## monoclinic AuCrSe4 (P2/m)
DFT (r2SCAN) results
remark: without LO-TO splitting
highest optical phonon frequency at Γ: 268 cm-1

## monoclinic CsTa(PO4)2 (C2/m)
DFT (r2SCAN) results
remark: without LO-TO splitting
highest optical phonon frequency at Γ: 1290 cm-1

## trigonal BaPtGeO6 (P312)
DFT (r2SCAN) results
remark: without LO-TO splitting
highest optical phonon frequency at Γ: 686 cm-1

## monoclinic InVSbO6 (C2/c)
r2SCAN+U results
remark: without LO-TO splitting
highest optical phonon frequency at Γ: 730 cm-1